Relaxed structures from a DFT study of interstitial Nb inside the layer in free-standing monolayer 2H-WS2

They can include metastable forms and reference structures, such as a clean host or a free molecule. Learned potentials proposed many of the starting structures, and made any amorphous part.

A slab (NbS72W36, charge +2, net moment 3 μB), relaxed in r2SCAN+rVV10:
109
Lattice="19.0199 0 0 -9.5099 16.4717 0 0 0 19" pbc="T T F"
S 0.001 2.169 7.74
S -7.63 15.386 7.74
S 7.635 15.388 7.742
S 3.176 1.833 7.931
S 6.349 1.842 7.883
S 9.511 1.838 7.876
S 12.673 1.842 7.883
S 15.847 1.833 7.93
S -1.612 4.634 7.897
S 1.614 4.633 7.897
S 4.77 4.576 7.883
S 7.931 4.578 7.878
S 11.092 4.578 7.878
S 14.252 4.577 7.883
S -3.176 7.335 7.873
S 0.002 7.339 7.873
S 3.179 7.335 7.873
S 6.348 7.317 7.876
S 9.511 7.315 7.878
S 12.675 7.317 7.876
S -4.744 10.053 7.873
S -1.581 10.068 7.87
S 1.584 10.068 7.87
S 4.748 10.053 7.873
S 7.932 10.053 7.883
S 11.091 10.053 7.883
S -6.302 12.758 7.897
S -3.153 12.802 7.873
S 0.002 12.808 7.87
S 3.156 12.803 7.873
S 6.306 12.759 7.897
S 9.512 12.806 7.93
S -4.69 15.552 7.897
S -1.567 15.556 7.873
S 1.571 15.556 7.873
S 4.693 15.553 7.897
W 0.004 0.001 8.374
W 6.382 0.008 9.447
W 9.512 0.005 9.441
W 12.641 0.008 9.448
W 7.933 2.752 9.446
W 11.089 2.752 9.446
W 3.198 5.522 9.447
W 6.351 5.493 9.446
W 9.511 5.491 9.444
W 12.672 5.494 9.446
W 15.824 5.522 9.448
W -1.585 8.248 9.44
W 1.588 8.248 9.44
W 4.761 8.233 9.441
W 7.928 8.226 9.446
W 11.094 8.226 9.446
W 14.262 8.233 9.441
W 6.328 10.943 9.447
W 12.695 10.942 9.447
W -3.159 10.974 9.44
W 0.002 10.981 9.437
W 3.162 10.974 9.44
W -1.572 13.722 9.44
W 1.576 13.722 9.44
W -1.594 2.823 9.48
W 1.596 2.822 9.48
W 4.773 2.755 9.459
W 14.25 2.755 9.459
W 0.001 5.533 9.453
W 9.512 10.962 9.459
W -7.862 13.679 9.48
W -4.717 13.705 9.453
W 4.72 13.706 9.453
W 7.866 13.679 9.48
W -6.267 16.441 9.48
W 6.27 16.443 9.48
Nb 0.004 0.001 10.776
S 3.189 1.84 11.018
S 6.361 1.839 11.018
S 9.511 1.834 11.011
S 12.661 1.84 11.018
S 15.833 1.841 11.018
S 4.774 4.588 11.018
S 7.933 4.579 11.011
S 11.09 4.579 11.012
S 14.248 4.588 11.018
S -1.622 4.665 11.019
S 1.625 4.665 11.019
S -3.176 7.344 11.01
S 3.179 7.344 11.01
S 6.345 7.319 11.01
S 9.511 7.313 11.011
S 12.678 7.319 11.011
S 0.002 7.353 11.014
S -4.737 10.048 11.01
S 4.74 10.048 11.01
S 7.925 10.044 11.018
S 11.099 10.044 11.018
S -1.578 10.069 11.006
S 1.581 10.069 11.006
S -6.28 12.733 11.019
S 6.284 12.734 11.019
S -3.14 12.795 11.013
S 0.002 12.805 11.006
S 3.144 12.795 11.013
S 9.512 12.79 11.018
S -4.657 15.545 11.019
S 4.661 15.545 11.019
S -1.56 15.551 11.01
S 1.563 15.552 11.01
S 0.001 2.265 11.26
S -7.548 15.339 11.26
S 7.553 15.341 11.258

A slab (NbS72W36, charge +2, net moment 1 μB), relaxed in r2SCAN+rVV10:
109
Lattice="19.0199 0 0 -9.5099 16.4717 0 0 0 19" pbc="T T F"
S 0.019 2.15 7.702
S -7.637 15.411 7.7
S 7.644 15.393 7.735
S 3.172 1.83 7.943
S 6.346 1.842 7.885
S 9.51 1.836 7.876
S 12.672 1.839 7.881
S 15.846 1.836 7.922
S -1.606 4.61 7.898
S 1.611 4.621 7.897
S 4.769 4.573 7.884
S 7.929 4.577 7.878
S 11.091 4.577 7.875
S 14.253 4.574 7.879
S -3.174 7.33 7.868
S 0.001 7.33 7.873
S 3.177 7.33 7.875
S 6.346 7.317 7.876
S 9.51 7.315 7.875
S 12.675 7.317 7.871
S -4.748 10.056 7.868
S -1.583 10.066 7.867
S 1.583 10.066 7.869
S 4.749 10.054 7.874
S 7.929 10.054 7.881
S 11.089 10.056 7.879
S -6.319 12.774 7.898
S -3.16 12.806 7.873
S 0 12.808 7.869
S 3.159 12.804 7.874
S 6.315 12.768 7.9
S 9.514 12.805 7.923
S -4.701 15.556 7.897
S -1.573 15.557 7.875
S 1.572 15.556 7.874
S 4.706 15.556 7.9
W -9.511 16.47 8.379
W 6.373 0.01 9.449
W 9.511 0.004 9.44
W 12.646 0.007 9.447
W 7.933 2.75 9.446
W 11.089 2.752 9.444
W 3.196 5.513 9.449
W 6.349 5.494 9.446
W 9.511 5.491 9.442
W 12.672 5.493 9.441
W 15.828 5.515 9.442
W -1.587 8.244 9.436
W 1.586 8.245 9.438
W 4.76 8.233 9.44
W 7.928 8.226 9.444
W 11.094 8.227 9.441
W 14.262 8.233 9.435
W 6.33 10.947 9.447
W 12.691 10.949 9.442
W -3.163 10.975 9.436
W -0.001 10.98 9.435
W 3.163 10.974 9.439
W -1.576 13.721 9.438
W 1.576 13.722 9.439
W -1.59 2.793 9.48
W 1.586 2.817 9.487
W 4.774 2.755 9.464
W 14.249 2.753 9.456
W 0.003 5.52 9.453
W 9.509 10.963 9.456
W -7.883 13.698 9.48
W -4.727 13.713 9.452
W 4.725 13.708 9.454
W 7.889 13.679 9.482
W -6.276 16.435 9.487
W 6.282 16.464 9.482
Nb 0.013 0.005 10.798
S 3.186 1.838 11.021
S 6.361 1.839 11.021
S 9.512 1.833 11.01
S 12.661 1.839 11.016
S 15.831 1.847 11.023
S -1.622 4.645 11.013
S 4.774 4.588 11.021
S 7.933 4.579 11.01
S 11.091 4.58 11.008
S 14.249 4.588 11.012
S 1.622 4.659 11.024
S -3.176 7.339 11.004
S -0.002 7.346 11.01
S 3.176 7.341 11.008
S 6.344 7.32 11.01
S 9.513 7.314 11.008
S 12.679 7.319 11.005
S 4.741 10.05 11.009
S 7.924 10.044 11.016
S 11.099 10.045 11.012
S -4.741 10.05 11.004
S -1.582 10.067 11.002
S 1.579 10.068 11.004
S -6.297 12.743 11.014
S 6.293 12.743 11.018
S -3.148 12.796 11.01
S 0 12.804 11.004
S 3.146 12.797 11.013
S 9.516 12.786 11.022
S -4.664 15.546 11.024
S 4.673 15.549 11.018
S -1.564 15.551 11.008
S 1.565 15.552 11.009
S 0.006 2.262 11.299
S -7.546 15.344 11.3
S 7.564 15.347 11.269

A slab (NbS72W36, net moment 1 μB), relaxed in r2SCAN+rVV10:
109
Lattice="19.0199 0 0 -9.5099 16.4717 0 0 0 19" pbc="T T F"
S -0.016 2.185 7.687
S -7.625 15.365 7.685
S 7.698 15.426 7.735
S 3.13 1.807 7.949
S 6.324 1.833 7.879
S 9.503 1.833 7.87
S 12.674 1.837 7.876
S 15.849 1.845 7.917
S -1.613 4.632 7.893
S 1.598 4.631 7.885
S 4.75 4.56 7.88
S 7.917 4.57 7.873
S 11.086 4.574 7.869
S 14.253 4.578 7.874
S -3.173 7.339 7.858
S 0.002 7.344 7.861
S 3.176 7.335 7.867
S 6.339 7.312 7.87
S 9.504 7.312 7.869
S 12.673 7.316 7.865
S -4.74 10.052 7.857
S -1.574 10.071 7.856
S 1.592 10.074 7.859
S 4.755 10.062 7.865
S 7.929 10.056 7.875
S 11.092 10.053 7.872
S -6.305 12.757 7.891
S -3.147 12.8 7.859
S 0.012 12.812 7.858
S 3.173 12.812 7.865
S 6.335 12.785 7.896
S 9.522 12.802 7.916
S -4.699 15.54 7.883
S -1.569 15.553 7.865
S 1.583 15.557 7.865
S 4.731 15.565 7.896
W 0.067 0.037 8.414
W 9.514 0 9.43
W 12.656 0.005 9.438
W 7.918 2.743 9.437
W 11.085 2.748 9.435
W 14.25 2.755 9.448
W -3.195 5.532 9.434
W 0 5.542 9.443
W 3.183 5.517 9.439
W 6.335 5.485 9.437
W 9.503 5.486 9.433
W 12.669 5.492 9.432
W -4.755 8.235 9.425
W 4.758 8.238 9.431
W 7.924 8.225 9.435
W 11.091 8.224 9.432
W -1.584 8.252 9.425
W 1.587 8.254 9.428
W -6.316 10.938 9.432
W -3.154 10.973 9.424
W 0.008 10.985 9.423
W 3.17 10.982 9.429
W 6.333 10.957 9.438
W 9.512 10.962 9.447
W -4.71 13.7 9.441
W -1.567 13.718 9.426
W 1.587 13.725 9.428
W 4.738 13.716 9.444
W -3.14 16.468 9.437
W 15.82 0.001 9.473
W 4.745 2.739 9.454
W -1.602 2.817 9.474
W 1.532 2.835 9.475
W -7.871 13.675 9.472
W 7.911 13.699 9.472
W -6.287 16.38 9.474
Nb 0.081 0.045 10.758
S 3.138 1.811 10.992
S 6.339 1.828 11.007
S 9.504 1.829 10.997
S 12.662 1.837 11.005
S 15.832 1.855 11.011
S 4.754 4.575 11.008
S 7.921 4.572 10.998
S 11.086 4.576 10.997
S 14.249 4.592 11.002
S -1.627 4.67 11.003
S 1.608 4.668 11.014
S -3.175 7.35 10.995
S 3.174 7.346 10.997
S 6.338 7.315 10.997
S 9.507 7.311 10.997
S 12.677 7.319 10.992
S 0 7.361 11.001
S -4.732 10.047 10.994
S 7.923 10.046 11.004
S 11.102 10.043 11.001
S -1.573 10.073 10.99
S 1.587 10.076 10.993
S 4.747 10.058 10.998
S -6.278 12.727 11.001
S -3.135 12.79 10.999
S 0.01 12.807 10.992
S 3.158 12.804 11.001
S 6.312 12.761 11.004
S 9.523 12.782 11.01
S -4.662 15.528 11.012
S -1.561 15.546 10.995
S 1.574 15.552 10.998
S 4.698 15.556 11.004
S -0.024 2.301 11.315
S -7.527 15.299 11.314
S 7.617 15.378 11.258

A slab (NbS72W36, charge +1, net moment 2 μB), relaxed in r2SCAN+rVV10:
109
Lattice="19.0199 0 0 -9.5099 16.4717 0 0 0 19" pbc="T T F"
S 0 2.147 7.7
S -7.65 15.396 7.699
S 7.651 15.397 7.697
S 3.171 1.83 7.923
S 6.343 1.838 7.875
S 9.51 1.835 7.867
S 12.676 1.838 7.875
S 15.849 1.83 7.923
S -1.607 4.611 7.894
S 1.607 4.611 7.894
S 4.764 4.573 7.875
S 7.928 4.576 7.868
S 11.092 4.576 7.868
S 14.256 4.574 7.875
S -3.174 7.33 7.865
S 0 7.33 7.865
S 3.174 7.33 7.864
S 6.345 7.317 7.867
S 9.51 7.316 7.868
S 12.675 7.317 7.867
S -4.748 10.056 7.865
S -1.583 10.066 7.861
S 1.583 10.066 7.86
S 4.749 10.057 7.864
S 7.931 10.058 7.875
S 11.089 10.058 7.875
S -6.32 12.773 7.893
S -3.161 12.806 7.865
S 0 12.808 7.86
S 3.162 12.806 7.865
S 6.32 12.774 7.893
S 9.51 12.809 7.923
S -4.713 15.557 7.893
S -1.574 15.554 7.864
S 1.574 15.555 7.864
S 4.714 15.557 7.893
W 0 -0.001 8.409
W 6.372 0.005 9.438
W 9.51 0.002 9.43
W 12.648 0.005 9.438
W 7.93 2.75 9.435
W 11.09 2.75 9.435
W 0 5.522 9.445
W 3.191 5.515 9.438
W 6.347 5.492 9.435
W 9.51 5.49 9.433
W 12.673 5.492 9.435
W 15.829 5.515 9.438
W -1.585 8.244 9.429
W 1.585 8.244 9.429
W 4.757 8.234 9.43
W 7.927 8.228 9.435
W 11.093 8.228 9.435
W 14.263 8.234 9.43
W 6.329 10.949 9.438
W 12.691 10.949 9.438
W -3.162 10.976 9.429
W 0 10.98 9.426
W 3.162 10.976 9.429
W -4.727 13.709 9.445
W -1.577 13.721 9.429
W 1.577 13.721 9.429
W 4.727 13.71 9.445
W -1.593 2.797 9.476
W 1.592 2.796 9.476
W 4.768 2.752 9.45
W 14.251 2.752 9.45
W 9.51 10.964 9.45
W -7.883 13.693 9.476
W 7.883 13.695 9.476
W -6.292 16.451 9.476
W 6.293 16.45 9.476
Nb 0 -0.001 10.805
S 3.188 1.84 11.013
S 6.358 1.836 11.007
S 9.51 1.831 10.997
S 12.662 1.836 11.007
S 15.832 1.84 11.012
S -1.619 4.648 11.009
S 1.619 4.647 11.009
S 4.77 4.587 11.007
S 7.93 4.578 10.999
S 11.09 4.578 10.999
S 14.25 4.587 11.007
S -3.175 7.34 10.998
S 0 7.347 11.002
S 3.175 7.34 10.998
S 6.342 7.319 10.997
S 9.51 7.314 10.999
S 12.678 7.319 10.997
S 7.922 10.046 11.007
S 11.098 10.046 11.007
S -4.74 10.051 10.998
S -1.58 10.068 10.994
S 1.58 10.068 10.994
S 4.74 10.051 10.998
S -6.294 12.744 11.009
S 6.294 12.745 11.008
S -3.147 12.797 11.002
S 0 12.805 10.994
S 3.147 12.797 11.002
S 9.51 12.79 11.012
S -4.676 15.549 11.008
S 4.676 15.549 11.008
S -1.565 15.55 10.998
S 1.565 15.55 10.998
S 0 2.26 11.3
S -7.552 15.34 11.301
S 7.552 15.34 11.303

A slab (NbS72W36, charge +1), relaxed in r2SCAN+rVV10:
109
Lattice="19.0199 0 0 -9.5099 16.4717 0 0 0 19" pbc="T T F"
S 0.034 2.159 7.669
S -7.624 15.421 7.669
S 11.082 4.573 7.842
S 14.252 4.577 7.837
S -3.17 7.337 7.82
S 0.007 7.339 7.836
S 9.502 7.31 7.842
S 12.672 7.315 7.829
S -4.74 10.057 7.82
S -1.573 10.072 7.828
S 1.593 10.072 7.838
S 4.755 10.057 7.848
S 11.09 10.053 7.838
S -3.15 12.807 7.836
S 0.01 12.814 7.838
S 3.169 12.81 7.849
S 7.702 15.426 7.78
S 1.578 15.559 7.848
S 6.322 1.84 7.875
S 9.499 1.835 7.855
S 12.668 1.835 7.853
S 15.848 1.851 7.878
S -1.6 4.612 7.869
S 1.609 4.628 7.875
S 4.756 4.554 7.875
S 7.915 4.569 7.86
S 3.18 7.329 7.854
S 6.339 7.308 7.855
S 7.924 10.052 7.853
S -6.315 12.779 7.869
S 6.328 12.777 7.874
S 9.528 12.797 7.879
S -4.696 15.55 7.874
S -1.572 15.56 7.854
S 4.72 15.562 7.874
S 3.134 1.808 7.971
W 0.052 0.03 8.453
W 6.37 0.005 9.432
W 9.515 0.004 9.417
W 12.654 0.005 9.42
W 15.795 0.031 9.446
W 7.921 2.744 9.429
W 11.085 2.751 9.414
W 14.25 2.758 9.417
W 0.006 5.539 9.423
W 3.19 5.513 9.432
W 6.338 5.487 9.429
W 9.507 5.488 9.413
W 12.669 5.493 9.399
W 15.826 5.528 9.396
W -4.754 8.235 9.387
W -1.585 8.249 9.393
W 4.762 8.237 9.417
W 7.926 8.223 9.414
W 11.092 8.224 9.4
W 1.586 8.253 9.409
W 12.701 10.94 9.396
W -3.158 10.974 9.394
W 0.007 10.984 9.4
W 3.17 10.979 9.411
W 6.332 10.955 9.421
W 9.515 10.96 9.418
W -4.71 13.706 9.423
W -1.569 13.718 9.409
W 1.584 13.726 9.411
W 4.737 13.715 9.426
W 7.925 13.662 9.447
W 4.755 2.744 9.462
W -1.589 2.789 9.451
W 1.522 2.851 9.485
W -7.889 13.7 9.451
W -6.279 16.363 9.484
Nb 0.147 0.083 10.828
S 3.137 1.81 11.002
S 6.35 1.832 11.009
S 9.512 1.832 10.985
S 12.665 1.842 10.981
S 15.825 1.865 10.99
S 4.762 4.582 11.009
S 7.93 4.578 10.987
S 11.093 4.582 10.974
S 14.251 4.596 10.968
S -1.633 4.663 10.968
S 1.611 4.688 11.011
S -3.177 7.346 10.959
S 3.175 7.35 10.982
S 6.343 7.32 10.985
S 9.515 7.314 10.974
S 12.682 7.321 10.958
S -0.007 7.362 10.978
S -4.736 10.046 10.959
S 7.928 10.045 10.982
S 11.107 10.042 10.968
S -1.579 10.069 10.961
S 1.583 10.075 10.973
S 4.747 10.057 10.983
S -6.288 12.725 10.968
S -3.137 12.784 10.978
S 0.007 12.804 10.973
S 3.156 12.802 10.983
S 6.31 12.761 10.989
S 9.528 12.771 10.991
S -4.644 15.522 11.011
S -1.557 15.545 10.982
S 1.574 15.553 10.983
S 4.698 15.554 10.989
S 7.659 15.402 11.153
S -0.022 2.337 11.329
S -7.495 15.282 11.331

A slab (NbS72W36, charge +1, net moment 2 μB), relaxed in r2SCAN+rVV10:
109
Lattice="19.0199 0 0 -9.5099 16.4717 0 0 0 19" pbc="T T F"
S 0.006 2.151 7.698
S -7.646 15.4 7.699
S 7.653 15.396 7.697
S 3.177 1.833 7.923
S 6.349 1.84 7.876
S 9.515 1.837 7.869
S 12.681 1.84 7.875
S 15.853 1.832 7.922
S -1.602 4.614 7.894
S 1.613 4.614 7.894
S 4.769 4.577 7.876
S 7.933 4.579 7.87
S 11.097 4.579 7.87
S 14.26 4.576 7.876
S -3.17 7.333 7.866
S 0.005 7.333 7.867
S 3.179 7.333 7.867
S 6.349 7.32 7.87
S 9.515 7.319 7.871
S 12.68 7.32 7.869
S -4.744 10.059 7.867
S -1.579 10.069 7.863
S 1.587 10.069 7.863
S 4.753 10.059 7.867
S 7.935 10.06 7.877
S 11.094 10.06 7.877
S -6.316 12.776 7.895
S -3.157 12.808 7.867
S 0.004 12.811 7.863
S 3.165 12.807 7.867
S 6.324 12.774 7.895
S 9.514 12.811 7.924
S -4.709 15.56 7.895
S -1.57 15.557 7.866
S 1.578 15.556 7.866
S 4.717 15.559 7.894
W 0.001 0.003 8.404
W 6.377 0.008 9.439
W 9.514 0.004 9.431
W 12.652 0.007 9.439
W 7.935 2.752 9.436
W 11.094 2.752 9.436
W -3.186 5.517 9.439
W 0.005 5.524 9.446
W 3.196 5.518 9.44
W 6.352 5.494 9.437
W 9.515 5.492 9.435
W 12.678 5.494 9.436
W -4.753 8.236 9.432
W -1.581 8.246 9.431
W 1.59 8.246 9.431
W 4.762 8.236 9.432
W 7.931 8.23 9.437
W 11.098 8.23 9.437
W -6.324 10.952 9.44
W -3.158 10.978 9.431
W 0.004 10.983 9.428
W 3.167 10.978 9.431
W 6.333 10.951 9.44
W -4.723 13.713 9.447
W -1.573 13.724 9.431
W 1.581 13.724 9.431
W 4.732 13.712 9.446
W -1.587 2.798 9.475
W 1.598 2.799 9.476
W 4.774 2.755 9.451
W 14.256 2.755 9.45
W 9.514 10.967 9.452
W -7.88 13.697 9.477
W 7.888 13.695 9.477
W -6.288 16.454 9.477
W 6.297 16.453 9.475
Nb 0.004 0 10.8
S 3.193 1.843 11.013
S 6.362 1.839 11.008
S 9.515 1.834 10.999
S 12.667 1.838 11.007
S 15.837 1.842 11.012
S -1.614 4.648 11.009
S 1.624 4.649 11.01
S 4.774 4.589 11.008
S 7.935 4.58 11.001
S 11.095 4.58 11
S 14.255 4.588 11.008
S -3.17 7.342 11
S 0.004 7.348 11.004
S 3.179 7.342 11
S 6.346 7.321 11
S 9.515 7.316 11.001
S 12.683 7.321 10.999
S 7.926 10.049 11.009
S 11.102 10.049 11.009
S -4.736 10.054 11
S -1.576 10.07 10.996
S 1.585 10.07 10.996
S 4.745 10.053 11
S -6.291 12.748 11.01
S 6.298 12.747 11.01
S -3.143 12.8 11.004
S 0.004 12.808 10.996
S 3.152 12.8 11.004
S 9.514 12.792 11.014
S -4.672 15.552 11.01
S -1.561 15.553 11
S 1.57 15.553 10.999
S 4.681 15.552 11.009
S 0.005 2.261 11.299
S -7.548 15.344 11.303
S 7.556 15.343 11.301

A slab (NbS72W36, charge +2, net moment 3 μB), relaxed in HSE06:
109
Lattice="18.9535 0 0 -9.4768 16.4142 0 0 0 19" pbc="T T F"
S 0.001 2.167 7.741
S -7.6 15.331 7.742
S 7.602 15.332 7.742
S 3.165 1.827 7.934
S 6.326 1.835 7.886
S 9.478 1.831 7.879
S 12.629 1.835 7.886
S 15.79 1.827 7.933
S -1.606 4.615 7.901
S 1.608 4.615 7.901
S 4.752 4.561 7.886
S 7.903 4.562 7.88
S 11.053 4.562 7.88
S 14.203 4.561 7.886
S -3.165 7.31 7.876
S 0.001 7.313 7.876
S 3.167 7.309 7.876
S 6.325 7.292 7.879
S 9.478 7.29 7.88
S 12.631 7.292 7.879
S -4.729 10.018 7.876
S -1.576 10.033 7.873
S 1.578 10.033 7.873
S 4.731 10.019 7.876
S 7.904 10.019 7.886
S 11.052 10.019 7.886
S -6.283 12.716 7.901
S 6.285 12.716 7.901
S -3.143 12.758 7.876
S 0.001 12.764 7.873
S 3.145 12.758 7.876
S 9.478 12.761 7.934
S -4.676 15.499 7.901
S -1.563 15.501 7.876
S 1.565 15.501 7.876
S 4.678 15.499 7.901
W 0.002 0.001 8.386
W 6.358 0.007 9.446
W 9.478 0.005 9.439
W 12.598 0.007 9.446
W 7.905 2.742 9.443
W 11.05 2.742 9.443
W 3.186 5.502 9.446
W 6.328 5.474 9.443
W 9.478 5.472 9.442
W 12.628 5.474 9.443
W 15.77 5.502 9.446
W -1.58 8.219 9.438
W 1.582 8.219 9.438
W 4.743 8.205 9.439
W 7.9 8.198 9.443
W 11.055 8.198 9.443
W 14.212 8.205 9.439
W -3.149 10.936 9.438
W 0.001 10.943 9.435
W 3.151 10.937 9.438
W 6.305 10.906 9.446
W 12.65 10.905 9.446
W -1.568 13.674 9.438
W 1.57 13.674 9.438
W 4.756 2.746 9.457
W 14.199 2.746 9.457
W -1.588 2.81 9.478
W 1.589 2.81 9.478
W 0.001 5.513 9.452
W 9.478 10.923 9.457
W -7.837 13.634 9.479
W 7.839 13.634 9.479
W -4.701 13.658 9.452
W 4.704 13.658 9.452
W -6.249 16.385 9.479
W 6.251 16.386 9.478
Nb 0.002 0.001 10.787
S 3.18 1.836 11.012
S 6.339 1.833 11.011
S 9.478 1.828 11.003
S 12.616 1.833 11.011
S 15.775 1.836 11.012
S -1.616 4.647 11.012
S 1.617 4.647 11.012
S 4.757 4.573 11.011
S 7.904 4.563 11.004
S 11.051 4.563 11.004
S 14.198 4.573 11.011
S -3.165 7.318 11.004
S 0.001 7.327 11.007
S 3.167 7.318 11.004
S 6.322 7.294 11.003
S 9.478 7.288 11.004
S 12.633 7.294 11.003
S -4.721 10.014 11.004
S -1.573 10.034 11
S 1.575 10.034 11
S 4.723 10.014 11.004
S 7.896 10.009 11.011
S 11.06 10.009 11.012
S -6.26 12.691 11.013
S 6.262 12.691 11.013
S 9.478 12.743 11.012
S -3.13 12.751 11.008
S 0.001 12.761 11
S 3.132 12.751 11.008
S -4.644 15.491 11.013
S -1.555 15.497 11.004
S 1.557 15.497 11.004
S 4.646 15.491 11.012
S 0 2.261 11.259
S -7.518 15.284 11.259
S 7.521 15.285 11.258

A slab (NbS72W36, charge +2, net moment 1 μB), relaxed in HSE06:
109
Lattice="18.9535 0 0 -9.4768 16.4142 0 0 0 19" pbc="T T F"
S 0.03 2.133 7.7
S 7.643 15.326 7.704
S -7.634 15.356 7.66
S 3.164 1.818 7.942
S 6.318 1.837 7.879
S 9.473 1.831 7.865
S 12.626 1.832 7.868
S 15.784 1.831 7.899
S -1.597 4.577 7.901
S 1.604 4.59 7.903
S 4.749 4.56 7.884
S 7.897 4.564 7.873
S 11.049 4.565 7.864
S 14.204 4.565 7.868
S -3.161 7.304 7.862
S 0.003 7.3 7.87
S 3.165 7.301 7.878
S 6.321 7.294 7.877
S 9.474 7.295 7.872
S 12.629 7.296 7.865
S -4.734 10.026 7.864
S -1.576 10.031 7.863
S 1.581 10.031 7.868
S 4.737 10.024 7.877
S 7.903 10.024 7.883
S 11.046 10.026 7.878
S -6.306 12.741 7.895
S 6.304 12.732 7.903
S -3.156 12.766 7.868
S 0.002 12.765 7.863
S 3.156 12.763 7.87
S 9.485 12.767 7.939
S -4.707 15.507 7.895
S -1.572 15.503 7.865
S 1.571 15.502 7.862
S 4.713 15.51 7.9
W 18.948 0.004 8.416
W 6.345 0.008 9.435
W 9.478 0.004 9.424
W 12.605 0.009 9.43
W 7.903 2.741 9.433
W 11.049 2.744 9.426
W 14.199 2.746 9.436
W 0.004 5.497 9.447
W 3.182 5.489 9.447
W 6.325 5.475 9.44
W 9.477 5.473 9.431
W 12.626 5.475 9.426
W 15.773 5.495 9.43
W -1.58 8.212 9.426
W 1.579 8.214 9.433
W 4.742 8.206 9.438
W 7.899 8.201 9.44
W 11.055 8.201 9.432
W 14.213 8.206 9.423
W -3.152 10.939 9.425
W 0 10.944 9.425
W 3.153 10.941 9.433
W 6.314 10.916 9.446
W 12.643 10.918 9.434
W -4.72 13.67 9.445
W -1.572 13.676 9.425
W 1.575 13.678 9.427
W 4.718 13.665 9.447
W 15.767 0.018 9.47
W 4.755 2.748 9.457
W 17.35 2.749 9.47
W 1.588 2.783 9.486
W 9.476 10.925 9.456
W 7.864 13.647 9.485
W -7.847 13.666 9.484
W -6.276 16.376 9.485
Nb -9.446 16.401 10.846
S 3.183 1.825 11.016
S 6.34 1.831 11.004
S 9.479 1.827 10.988
S 12.615 1.834 10.992
S 15.758 1.846 11.011
S -1.617 4.611 10.994
S 1.609 4.629 11.014
S 4.757 4.573 11.013
S 7.906 4.562 10.996
S 11.052 4.563 10.99
S 14.198 4.574 10.992
S -3.165 7.311 10.989
S -0.004 7.318 10.999
S 3.163 7.313 11
S 6.321 7.295 11
S 9.481 7.288 10.995
S 12.636 7.294 10.988
S -4.724 10.017 10.988
S -1.577 10.033 10.986
S 1.573 10.035 10.992
S 4.726 10.02 11
S 7.897 10.01 11.012
S 11.062 10.011 11.003
S -6.274 12.701 11.008
S 6.274 12.709 11.014
S 9.489 12.746 11.015
S -3.139 12.756 10.994
S 0.001 12.765 10.987
S 3.138 12.76 10.999
S -4.656 15.498 11.009
S -1.559 15.499 10.989
S 1.563 15.501 10.989
S 4.674 15.51 10.995
S 0.001 2.242 11.298
S -7.501 15.276 11.34
S 7.539 15.297 11.291

A slab (NbS72W36, charge +2, net moment 1 μB), relaxed in HSE06:
109
Lattice="18.9535 0 0 -9.4768 16.4142 0 0 0 19" pbc="T T F"
S -0.041 2.118 7.675
S -7.621 15.343 7.721
S 7.622 15.391 7.674
S 3.161 7.301 7.847
S 6.325 7.292 7.85
S 4.735 10.027 7.847
S 3.163 1.831 7.902
S 6.329 1.83 7.866
S 9.482 1.829 7.864
S 12.637 1.837 7.879
S -1.604 4.587 7.894
S 1.592 4.57 7.888
S 4.75 4.557 7.858
S 7.905 4.56 7.857
S 11.058 4.559 7.867
S 14.205 4.553 7.879
S -3.163 7.299 7.866
S -0.002 7.296 7.859
S 9.481 7.289 7.857
S 12.635 7.289 7.864
S -4.731 10.02 7.862
S -1.577 10.03 7.856
S 1.579 10.032 7.85
S 7.906 10.023 7.858
S 11.057 10.019 7.866
S -6.3 12.73 7.891
S -3.149 12.762 7.863
S 0.003 12.766 7.856
S 3.158 12.768 7.859
S 6.316 12.751 7.888
S 9.473 12.76 7.902
S -4.697 15.506 7.891
S -1.566 15.502 7.862
S 1.575 15.505 7.866
S 4.702 15.511 7.894
S 15.795 1.824 7.952
W -9.461 16.405 8.432
W 6.351 0.007 9.43
W 9.478 0.004 9.425
W 12.61 0.011 9.438
W 4.756 2.744 9.432
W 7.905 2.742 9.423
W 11.051 2.741 9.432
W -0.004 5.493 9.438
W 3.179 5.491 9.416
W 6.327 5.473 9.415
W 9.477 5.472 9.421
W 12.63 5.474 9.432
W 15.773 5.489 9.438
W -1.577 8.213 9.421
W 1.583 8.211 9.412
W 4.742 8.206 9.407
W 7.9 8.199 9.415
W 11.055 8.198 9.423
W 14.213 8.205 9.425
W -3.151 10.937 9.422
W 0.003 10.942 9.415
W 3.157 10.939 9.412
W 6.312 10.916 9.416
W 9.479 10.925 9.432
W 12.647 10.911 9.43
W -4.712 13.664 9.438
W -1.57 13.675 9.422
W 1.576 13.674 9.421
W 4.719 13.672 9.437
W 3.212 0.012 9.465
W 14.197 2.747 9.46
W -1.57 2.795 9.489
W 1.579 2.753 9.466
W 11.073 13.628 9.465
W 7.882 13.671 9.466
W 6.271 16.377 9.489
Nb 18.914 0.023 10.861
S 3.188 1.846 11.003
S 6.338 1.834 10.991
S 9.474 1.827 10.988
S 12.613 1.832 11.008
S 15.778 1.834 11.017
S -1.612 4.64 11.011
S 1.619 4.615 10.985
S 4.755 4.575 10.982
S 7.9 4.566 10.981
S 11.047 4.566 10.989
S 14.197 4.576 11.008
S -3.162 7.316 10.988
S 0.007 7.317 10.987
S 3.168 7.31 10.973
S 6.319 7.295 10.972
S 9.473 7.29 10.981
S 12.632 7.297 10.988
S -4.724 10.017 10.988
S -1.571 10.032 10.981
S 1.582 10.03 10.973
S 4.73 10.017 10.973
S 7.893 10.01 10.982
S 11.058 10.009 10.991
S -6.277 12.706 10.996
S 6.29 12.705 10.985
S 9.472 12.731 11.002
S -3.136 12.754 10.991
S 0.004 12.759 10.981
S 3.144 12.75 10.986
S -4.665 15.498 10.996
S -1.56 15.497 10.988
S 1.561 15.495 10.988
S 4.653 15.491 11.011
S -7.549 15.302 11.245
S -0.002 2.275 11.326
S 7.506 15.279 11.326
